[AsO2(C2O4)(OH)]²⁻(aq), distorted tetrahedral, singlet, ligand bound by 1 carboxyl O; ligand, in any protonation state: oxalate by ωB97M-V/SMD//B3LYP-D4 with no outer waters => Wiberg bond order between arsenic and the coordinated carboxyl oxygen 0.53, smallest As–O Wiberg index among the oxo groups 1.15, As–O(oxo) Wiberg bond order (max.) 1.16, WBI(As–OH) 0.72